| Formula | Symmetry | Method | Remark | Energy of mixing from Pt3SSe5 and Pt3STe5 in the R3 structure [meV/atom] |
|---|---|---|---|---|
| Pt3STe3Se2 | R3 | LDA | doubtful: it includes the strain energy of another functional's geometry | 6.352 |